Simulation summary

DFT-PBEsol run on Si/Au(111) (single adatom) (remark: not checked against measurements) finished: adatom binding energy relative to the free atom (negative = bound) = -4.632 eV